{"formula": "Ge3SeTe2", "sg": "P3m1", "xc": "r2SCAN meta-GGA", "unit-cell parameter a [Å]": 4.104, "lattice parameter c [Å]": 10.85, "D_calc [g cm⁻³]": 5.791, "average distance from each atom to its closest neighbor [Å]": 2.754, "shortest interatomic contact [Å]": 2.671}
{"formula": "ZrTe", "sg": "P-6m2", "case": "In substituting for Zr, 1 in 18", "xc": "HSE06 hybrid DFT", "substitution energy E_sub [eV]": 3.2}
{"formula": "Ti5In2Sb", "sg": "I4/mmm", "case": "neutral Sb-on-In antisite, 32-atom cell", "xc": "r2SCAN meta-GGA", "average outward displacement of the defect's nearest neighbors [Å]": 0.019, "largest displacement magnitude among host-lattice atoms [Å]": 0.066}
{"formula": "tetragonal ZnNi6Mn", "sg": "#123", "case": "Cu_{Zn} center, sublattice concentration 1/4", "xc": "DFT (PBEsol)", "substitution energy E_sub [eV]": 0.7}
{"formula": "RbNaPb2As2", "sg": "P3m1", "xc": "MACE-MPA-0 (machine-learned potential)", "formation enthalpy [eV/atom]": -0.3}
{"formula": "Ba2Zr6O13", "sg": "C2/m", "case": "neutral Ba-on-Zr antisite (site 2 of 3), 42-atom cell, from the pure elements", "xc": "r2SCAN meta-GGA", "ΔEf [eV]": -0.4}
{"formula": "Cr2W3V3", "case": "(010)-oriented slab, approximately 8 Å in thickness, {110}-oriented in the parent tetragonal frame, niobium in place of the outermost vanadium", "xc": "r2SCAN meta-GGA", "N(E) within ~0.2 eV of EF [states/eV per atom]": 0.774}
{"formula": "RhMn3Se8", "sg": "P-3m1", "xc": "r2SCAN+rVV10", "K0 [GPa]": 44}
{"formula": "HfPt2S6", "sg": "R-3", "case": "sheet, 1 layer", "xc": "G0W0+BSE", "binding energy E_bind of the lowest momentum-direct exciton [eV]": 0.801, "energy of the first bright exciton [eV]": 2.156}
{"formula": "rhombohedral Ni3Rh2(0001) slab", "sg": "#166", "case": "10.3 Å thick layer", "xc": "HSE06 hybrid DFT", "calculated E_gap [eV]": 0.0}
{"formula": "MgRh2Zn3", "sg": "P21/m", "case": "(010) surface, 8.1 Å film", "xc": "HSE06 hybrid DFT", "work function φ [eV]": 4.2}
{"formula": "rhombohedral V8Ti5", "sg": "#166", "case": "neutral O_{i} center, cell size N_atoms = 52", "xc": "r2SCAN meta-GGA", "largest displacement magnitude among host-lattice atoms [Å]": 0.502}
{"formula": "Ag5Cu", "sg": "Amm2", "case": "(010) surface, 5.6 Å film", "xc": "r2SCAN meta-GGA", "specific surface energy [J/m2]": 1.1}
{"formula": "La6SiP2S3", "sg": "C2/m", "xc": "r2SCAN meta-GGA", "N(E) within ~0.4 eV of EF [states/eV per atom]": 0.326}
{"formula": "monoclinic Ga2InAs2Sb", "sg": "#8", "case": "neutral V_{Ga} center (next to 3 As and 1 Sb), 36-atom supercell, referenced to the pure elements", "xc": "SevenNet-l3i5 (machine-learned potential)", "ΔEf [eV]": 1.5}
{"formula": "hexagonal SnIrZr", "sg": "#190", "case": "Cd_{Sn} center, sublattice concentration 1/12", "xc": "r2SCAN meta-GGA", "unit-cell parameter a [Å]": 7.369, "lattice parameter c [Å]": 7.339, "mean dopant-site bond length (CN = 4) [Å]": 2.773, "change in cell volume per atom [%]": -0.199}
{"formula": "tetragonal NiCo5NbTa", "sg": "#123", "case": "neutral V_{Ni} center, 32-atom supercell, referenced to the pure elements", "xc": "r2SCAN-L", "remark": "doubtful: it includes the strain energy of another functional's geometry", "ΔEf [eV]": 2.0}
{"formula": "monoclinic Zr5CaN6", "sg": "#12", "xc": "r2SCAN meta-GGA", "unit-cell parameter a [Å]": 5.657, "lattice constant b [Å]": 9.788, "lattice parameter c [Å]": 5.661, "D_calc [g cm⁻³]": 6.522, "average distance from each atom to its closest neighbor [Å]": 2.273, "conventional-cell β [deg]": 109.5}
{"formula": "orthorhombic Nb3AsP2(010) slab", "sg": "#43", "case": "3.6 Å thick layer", "xc": "DFT (PBEsol)", "work function φ [eV]": 4.3}
{"formula": "MgYPd4Sn2", "sg": "R-3m", "case": "(11-20) surface, 6.9 Å film", "xc": "r2SCAN meta-GGA", "average distance from each atom to its closest neighbor [Å]": 2.755, "vertical distance between the film's topmost and bottommost nuclei [Å]": 4.943, "shortest interatomic contact [Å]": 2.636}
{"formula": "monoclinic Li2MgSiSeS3", "sg": "#8", "xc": "RS-DDH", "calculated E_gap [eV]": 4.5}
{"formula": "Al8As7Sb", "sg": "Cm", "case": "neutral As vacancy (site 1 of 7), 48-atom cell", "xc": "HSE06 hybrid DFT", "calculated largest energy gap near the Fermi level [eV]": 0.621, "calculated gap between the highest occupied and lowest unoccupied levels [eV]": 0.000}
{"formula": "rhodium", "case": "(0001)-oriented slab, around 13 angstroms thick, outermost rhodium swapped out for ruthenium", "xc": "DFT-LDA", "work function φ [eV]": 5.3}
{"formula": "cubic AlRhIrMg", "sg": "#216", "xc": "DFT (PBEsol)", "average volume per atom [Å3/atom]": 14}
{"formula": "orthorhombic Ga2Ba5Sb", "sg": "#69", "case": "La_{Ba} center (4-fold site), sublattice concentration 1/20", "xc": "DFT (PBEsol)", "N(E) within ~0.4 eV of EF [states/eV per atom]": 0.945}
{"formula": "monoclinic Sn2CdO2Br2", "sg": "#12", "case": "free-standing 2D crystal, 1L", "xc": "r2SCAN+rVV10", "ionization potential (IP) [eV]": 6.1}
{"formula": "cubic RhFe2Ti(110) slab", "sg": "#216", "case": "8.3 Å thick layer", "xc": "SCAN+rVV10", "remark": "doubtful: it includes the strain energy of another functional's geometry", "specific surface energy [J/m2]": 2.6}
{"formula": "rhombohedral ZrAg3NaSeS3", "sg": "#160", "xc": "r2SCAN+rVV10", "calculated E_gap [eV]": 1.6}
{"formula": "tetragonal Rb3O4F(100) slab", "sg": "#139", "case": "8.1 Å thick layer", "xc": "r2SCAN meta-GGA", "calculated E_gap [eV]": 0.0}
{"formula": "cubic InNb3", "sg": "#223", "case": "vanadium substituting for In, 25% V doping", "xc": "r2SCAN meta-GGA", "unit-cell parameter a [Å]": 5.276, "mean dopant-site bond length (CN = 12) [Å]": 2.854, "change in cell volume per atom [%]": -1.867}
{"formula": "ScGa3Al3N7", "sg": "Cm", "case": "neutral Al vacancy (site 3 of 3), 42-atom cell, from the pure elements", "xc": "HSE06 hybrid DFT", "remark": "doubtful: it includes the strain energy of another functional's geometry", "ΔEf [eV]": 9.6}
{"formula": "trigonal PtRbCsC2(11-20) slab", "sg": "#156", "case": "5.5 Å thick layer", "xc": "HSE06 hybrid DFT", "calculated minimum vertical band gap [eV]": 1.718}